| compound | symmetry | case | theory | remark | result |
|---|---|---|---|---|---|
| bare TiN(100) | - | ordered monolayer of the sulfonic acid C4H10O3S (R-SO3H → RSO3* + ½ H2, R = butyl), 4.48 molecules per nm², 2 per cell | BEEF-vdW on rev-vdW-DF2 geometries | not checked against measurements | average reaction energy per adsorbate (uncoated surface and gas as reference, negative = favourable) -2.45 eV; work function of the bare surface 3.14 eV |
| hydroxylated α-cristobalite SiO2(101) (single silanols, 4.9 OH/nm²) | - | reaction O-SiH3* + HCOOH → O-SiH2(O2CH)* + H2 (co-reactant's ligand exchange; following O-H* + SiH3(NiPr2) → O-SiH3* + HNiPr2; the grafted Si is bonded to one O of the surface), lateral cell size 1.63 nm² | RPBE//r2SCAN+rVV10 | not checked against measurements | reactant adsorption energy (negative if bound) -0.32 eV; energy of reaction ΔEr (reactants and products both separated) -0.50 eV; ΔE_rxn (separated reactants → separated products, best site found) -0.76 eV; reaction energy ΔEr before product desorption, referenced to the separated reactants -0.48 eV; desorption energy of the gaseous byproduct -0.02 eV |
| (110) surface of CuCl | - | reaction Cu(en)* + Cl* → Cu vacancy + CuCl(en)(g) (en = ethylenediamine) at a top Cu atom (originally bonded to 3 Cl), A = 1.60 nm² per surface cell | HSE06-D3(BJ)//r2SCAN+rVV10 | not checked against measurements; the whole slab distorted, so it may not be the real surface | E_des(etch product) 1.77 eV |
| single Pd adatom at a close-packed step on the Ir(100) surface | - | - | r2SCAN+rVV10 | this method missed its lab check on metal adatoms | step-foot adsorption energy, E_ads = E(slab+atom) − E(slab) − E(atom) -5.014 eV |
| amorphous multicomponent oxide with In, Ga and Zn cations in a mole ratio of 1:3:2 | - | O atom (of a hydroxyl; neighbours Zn at 1.91 Å (which has 4 O), Zn at 2.01 Å (4 O), Zn at 2.09 Å (5 O); H at 0.993 Å; 0.99 Å from the defect) at interstitial H (charge +1; as a hydroxyl; nearest metals Ga at 2.3 Å, Zn at 2.4 Å, Zn at 2.4 Å, Ga at 2.7 Å and Zn at 2.7 Å) | LAK ΔSCF on r2SCAN geometries | a learned potential made the glass; without the cell's charged background, about 0.2 eV higher per unit of positive charge | O 1s chemical shift in binding energy, referenced to the average of all O sites in the defect-free film 0.65 eV |
| rock-salt ZrN | Fm-3m | Ni migration by the vacancy mechanism, path: the lowest for long-range travel, on Zr's site, paired with a vacancy of Zr | RPBE | not checked against measurements | migration barrier Em 2.44 eV |
| short-circuited ZrN(111)/Hf0.5Zr0.5O2(001)/ZrN(111) capacitor with a polar Pca2_1 film and N-terminated electrodes | - | abrupt monodomain MFM stack, ordered alloy of 8 cation layers, rs-ZrN strained to the ferroelectric's lattice, P with respect to cubic fluorite | TASK on r2SCAN+rVV10 geometries | the same calculation in HSE06 missed its lab check; the electrode is strained by up to 6.7%; an electrode reconstructed | electron Schottky barrier height with polarization pointing away from the interface 0.86 eV; n-type SBH (polarization into the interface) 1.37 eV; p-type Schottky barrier with polarisation pointing away from the interface 4.50 eV; hole barrier Φh at the interface with positive bound polarization charge 4.00 eV |
| the gas-phase dissociative ionization e⁻ + Hf(OMe)3(OSiMe3) → Hf(OMe)2(OSiMe3) + OCH3⁺ (rearranged) + 2 e⁻ | - | - | r2SCAN-D4//ωB97X-D3(BJ) | not checked against measurements | Eth (thermochemical, 0 K) 12.34 eV |
| slab model of the orthorhombic Pca21 HfO2 (110) surface (free-standing, 8 cation layers) | - | polar direction c, strained +3% along both in-plane directions, no surface passivation | r2SCAN+rVV10 | not checked against measurements; it may have no barrier to the lower form; only metastable | surface stress along the 5.19 Å cell edge (tensile positive) -2.81 N/m; tension-positive surface stress at right angles to the cell's 5.19 Å side 0.63 N/m; shear surface stress abs(f12) (axis 1 along the 5.19 Å lattice vector) 0.02 N/m |
| indium gallium oxide (amorphous, 1 In per 2 Ga) | - | O atom (bonded to 1 In and 2 Ga; 3.88 Å from the defect) at interstitial H (charge +1; as a hydroxyl; nearest metals Ga at 2.4 Å, In at 2.8 Å, Ga at 2.8 Å, In at 3.0 Å and Ga at 3.1 Å) | r²SCAN | such values missed their lab check; a learned potential made the glass | ¹⁷O NMR quadrupolar coupling parameter C_Q 6.05 MHz; electric field gradient asymmetry parameter 0.02 |
| anatase TiO2 | I41/amd | substitutional vanadium on the Ti site, spin magnetic moments of 1 and 0 μB in charge states +2 and +1, respectively | HISS | the same atoms are lower as another defect | configuration-coordinate difference ΔQ between the q = +2 and q = +1 equilibrium geometries 2.61 amu^½ Å; largest single-atom relaxation between charge states +2 and +1 0.21 Å |
| clean GaAs(001)-β2(2×4) | - | neutral Cd atom on Ga's site, 2.55 nm² cell | RPBE//r2SCAN+rVV10 | r2SCAN+rVV10 missed its lab check; a carrier lies partly on the slab's underside; may include the trapping of the dopant's carrier | segregation energy from layer 6 to a fourfold site in layer 2, negative if favored -0.13 eV; energy of segregation from the sixth to the second atomic layer at a threefold site, negative when favourable -0.35 eV; E(layer 4) − E(layer 6) -0.19 eV |
| NH2NH on I-precovered Mo(110) (6.2 I/nm²) | - | lateral cell area: 1.12 nm² | rev-vdW-DF2 | - | nearest surface Mo distance from adsorbate N 2.11 Å; length of the N–H bond in the adsorbed state 1.03 Å; N-N bond length of the adsorbed species 1.44 Å |
| amorphous In-Ga-Zn oxide (In:Ga:Zn = 1:3:6) | - | Zn atom (bonded to 4 O; to 5 O without the defect; 3.68 Å from the defect) at an O vacancy with one H 3.7 Å away (charge -1; as H on metal; the missing O was bonded to 1 Ga and 3 Zn; the metals nearest to the vacant site are Ga at 1.3 Å, Ga at 1.7 Å, Zn at 2.3 Å, Zn at 3.3 Å and Zn at 3.4 Å) | HSE06 on r2SCAN geometries | such values missed their lab check; a learned potential made the glass; metals trap two of the electrons, and in HSE06 such forms are almost never as stable as charge +1 | C_Q (e²qQ/h) of ⁶⁷Zn 43.6 MHz |
| slab of Si(110) whose top-layer atoms are each capped with one H | - | etch step (*Si)(*SiH)2SiBr + HBr(g) → (*Si)(*SiH)SiBr2 + *SiH2 (HBr breaking the Si-Si chain bond), 1.25 nm² slab model | r2SCAN+rVV10 | - | zero-point energy correction to the adsorption energy prior to reaction 0.03 eV; ZPE correction to the reaction energy (separated reactants → product) 0.07 eV |
| HfSiO4 | I41/amd | N-N pair (N_O–N_O), charge +1, spin 1/2, about C1 symmetry, nucleus: Si with 3 O at 1.62 Å and 1 N at 1.76 Å, 2.56 Å from the atom with the most spin | r2SCAN on HSE06 geometries | a lower, rearranged state exists | Voronoi spin population of the atom 0.026 electrons |
| aqueous cleavage of the Si-N bond of Si(SiH3)2(NH2)-NHSiH3 (a cluster model of silicon-rich nitride) by F⁻ | - | 3 extra explicit H2O, [etchant] = 1 M, associative pathway | r2SCAN-D4/SMD//B3LYP-D4 | this method missed its lab check; the change with temperature is unreliable; rough, as its top isn't a saddle; ωB97M-V's Si-N barriers are far below those from measured etch rates | per-bond log10 TST rate (rate in s⁻¹) for 1 M etchant at T = 80 °C 0.8 |
| the product complex of the gas-phase silylation Ir(cod)Cp + SiH4 → Ir(SiH3)(cod) + CpH | - | singlet; cod: 1,5-cyclooctadiene | PW6B95-D3(BJ)//ωB97X-D3(BJ) | not checked against measurements | ΔH_298 with respect to the isolated reactants -6.2 kJ mol⁻¹ |
| (100) face of Si0.5Ge0.5 with a dimer reconstruction of 2×1 periodicity and one chemisorbed chlorine per dimer atom | - | recoil ejection of GeCl from the surface, GeCl launched as a whole along the outward normal, its Ge having 3 bonds to surface Si and lying 2.09 Å below the outermost atom, 1.22 nm² surface cell, T = 0 K | r2SCAN molecular dynamics | not checked against measurements; the threshold for a recoil of one of its atoms alone could be quite different | threshold recoil energy Eth 7.80 eV; threshold recoil energy / frozen-atom removal energy 1.44 |
| gas-phase reaction SiH3N(CH3)2 + (CH3)3CNH2 → SiH3NHC(CH3)3 + HN(CH3)2 | - | - | PBE0-D3(BJ)//ωB97X-D3(BJ) | - | ΔH_rxn at 298 K 1.4 kJ mol⁻¹ |
| gallium zinc oxide (amorphous, 2 Ga per 1 Zn) | - | Ga atom (bonded to 4 O; 2.97 Å from the defect) at interstitial H (charge -1; as H on metal; nearest metals Ga at 1.5 Å, Ga at 2.5 Å, Ga at 2.8 Å, Ga at 3.0 Å and Ga at 3.1 Å) | r²SCAN | such values missed their lab check; a learned potential made the glass; usually not the lowest form at this charge | ⁷¹Ga C_Q -20.0 MHz; electric field gradient asymmetry parameter 0.09 |
| HfZrO4 | Pc | N-C pair (N_O–C_O), polar orthorhombic phase, Hf and Zr in alternate (001) planes, charge 0, spin 1/2, on the O site with 2 Hf and 2 Zr at a mean 2.19 Å and the O site with 2 Hf and 2 Zr at a mean 2.19 Å, about C1 symmetry, nucleus: Hf with 6 O at 2.03 to 2.39 Å and 1 C at 2.60 Å, 2.6 Å from the atom with the most spin | DD-PBE0 on HSE06 geometries | - | Voronoi spin population of the atom 0.048 electrons |
| the aqueous cleavage of the Si-Ge bond of SiH(GeH3)2-GeH3 (a cluster model of SiGe) by water (helped by NH3) | - | 3 further explicit waters, etchant at 1 mol/L, an alternative to the lowest path found, associative path | PBE0-D3(BJ)/SMD//B3LYP-D4 | this method missed its lab check; rough, as a constrained structure stands in for a saddle; a structure keeps a stray imaginary mode; ωB97M-V's barriers for Ge and SiGe are far above those from measured etch rates | ΔG‡ at 25 °C (maximum rise in G from the reactants or any prior minimum) 91.2 kJ mol⁻¹ |
| diffusion of the interstitial H along the (10-11) twin boundary in WC-type TaN | - | - | RPBE | not checked against measurements | migration energy barrier in the [1-210] direction 2.29 eV; migration energy barrier in the [10-1-2] direction 3.11 eV; excess migration barrier over bulk for the easiest direction 0.40 eV; migration barrier in the easiest direction minus the bulk's, plus the segregation energy -0.71 eV |
| GaN | - | Mn-F pair (Mn_Ga–F_N), lowest formation energy configuration for each q | DD-r2SCAN | not checked against measurements | (+1/+2) thermodynamic transition level above the valence band edge 0.88 eV; dε(+2/+1)/dP, referenced to the VBM 7 meV/GPa; pressure coefficient of the (+2/+1) transition level relative to the conduction band, as depth below the CBM 30 meV/GPa |
| bare β-Si3N4(10-10) | - | surface Si atom (bonded to 3 N, and to N of the adsorbate; 0.2 Å above the adsorbate-free surface's top heavy atom) beside intact adsorbed aniline, coverage 0.76 per nm² | r2SCAN ΔSCF on r2SCAN+rVV10 geometries | its lab check passed, but had no case like this; at best metastable, as a reacted form is lower; a bond of the surface opens | binding energy Eb of the silicon 2p3/2 level with respect to the vacuum level of the surface without adsorbates (calibrated to one measured line) 108.30 eV; ΔBE(Si 2p3/2) vs. the substrate peak 0.91 eV; initial-state part of BE(Si 2p3/2) − BE(substrate Si 2p3/2) 0.82 eV; final-state relaxation term in BE(Si 2p3/2) − BE(substrate Si 2p3/2) 0.09 eV |
| Mo3Si | Pm-3n | Ca migration by the vacancy mechanism, on Mo's site, paired with a vacancy of Mo, rich limits set by the pure elements or spontaneous vacancies, ignoring other compounds | optB86b-vdW on r2SCAN geometries | the same calculation in r2SCAN missed its lab check; diffusion in real samples may be far faster | Ea for diffusion, equilibrium cv, Mo-rich 4.67 eV; Ea for diffusion, equilibrium cv, Si-rich 4.26 eV |
| reaction Ni(cyclo[C(CHCH3)CHCHCHCH])(EtCp)* → Ni(EtCp)* + cyclo[C(CHCH3)CHCHCHCH]* on Ni(111) | - | - | harmonic transition-state theory on optB88-vdW//rev-vdW-DF2 | the same calculation in rev-vdW-DF2 missed its lab check on barriers; an adsorbate's ring lies on the surface, and has nearly left its metal | log10 kf(200 °C) in s⁻¹ 10.7; log10 kf(300 °C) in s⁻¹ 11.1; log10 kf(400 °C) in s⁻¹ 11.5 |
| additional rhodium atom in the amorphous Na2Si2O5 matrix | - | net charge 0, mean of per-cell minimum-energy sites | r²SCAN | not checked against measurements; a learned potential made the glass | E_sol (ref. bulk Rh) 3.13 eV; insertion energy relative to an isolated Rh atom -2.28 eV |
| germanium dangling bond back-bonded to three germanium atoms near the interface of GeO2 with Ge(110) | - | 0.8 Å into the Ge from interface 2, total charge 0, reaction: Ge• + H2 → Ge-H + H | RPBE | one path at one site in one model; the released atom ends up bonded, not free; not checked against measurements | ΔEIS vs. DB⁰ + H2(g) 0.73 eV; TS energy referenced to the separated reactants, neutral dangling bond and gas-phase H2 2.14 eV; final-state energy, EFS, with the bare neutral dangling bond and H2 in the gas phase as the energy zero 1.26 eV |
| Rh(acac)(CO)2_ad → Rh(CH3C(O)CHC(CH2)O)(CO)2_ad + H_ad on rhodium (111) bearing 7.6 preadsorbed CO per nm² | - | 1.57 nm² cell, acac: acetylacetonate | optB88-vdW//rev-vdW-DF2 | the same calculation in rev-vdW-DF2 missed its lab check on clean surfaces' barriers; the barrier may be far too high, as the path may not begin at the reactant's lowest pose | activation energy (Ea) relative to the adsorbed reactant state 1.10 eV; ETS − E(gas-phase reactant) -1.44 eV; ΔETS relative to the clean surface (gas-phase reference for both) 1.40 eV |
| amorphous multicomponent oxide with In, Ga and Zn cations in a mole ratio of 3:1:1 | - | Zn atom (bonded to 4 O; 3.79 Å from the defect) at interstitial H (charge -1; as a hydroxyl; nearest metals Ga at 2.5 Å, In at 2.6 Å, In at 2.7 Å, Zn at 2.8 Å and In at 2.8 Å) | LAK on r2SCAN geometries | such values missed their lab check; a learned potential made the glass; it may ionize in a larger cell; metals trap two of the electrons, and in HSE06 such forms are almost never as stable as charge +1 | C_Q (e²qQ/h) of ⁶⁷Zn 31.5 MHz |